DFT results

compound & space group & functional & mean electron mass [m_e] \\
\hline
UBeSrN3 & P2_1/m, No. 11 & r2SCAN & 5.20 \\
K2Mg3GeAs4 & C222 & r²SCAN+rVV10 & 0.40 \\
ZnBiRbS3 & P2_1/m, No. 11 & r²SCAN+rVV10 & 0.71 \\
InLiK2F6 & Fm-3m, No. 225 & r2SCAN & 0.71 \\
FrNO2 & P3_121, No. 152 & r2SCAN & 6.40 \\
Ni(HSeO3)2·4H2O & C2/c & r²SCAN+U+rVV10 & 11.00 \\
MnFeSi2O6 & C2/c & r²SCAN+U & 0.59 \\
BeSe & P4/nmm, No. 129 & r²SCAN+rVV10 & 0.43 \\